DFT results

Formula, Case, Functional, Remark, k_L (T = 200 K) [W/(m·K)], k_L (T = 400 K) [W/(m·K)], k_L (T = 600 K) [W/(m·K)]
B3 AlSb, "Na(Al), defect charge -2, concentration 1e20 cm⁻³, carrier-phonon scattering not included", PBEsol (partly with r2SCAN force constants) + T-matrix and Boltzmann transport, "the same calculation in r2SCAN missed its lab check on dopants that give free carriers; the defect's scattering is probably a little low; rough, as an atom is too loosely held to be harmonic", 15.8, 10.2, 7.66